## Co1 Ta8(110) surface (space group I4/mmm), 20.3 Å film
DFT-PBEsol results
WF: 4.89 eV

## Cu1 Pt2 Sc4 Zn1(11-20) surface (space group R-3m), 4.6 Å film
DFT-r2SCAN results
WF: 3.57 eV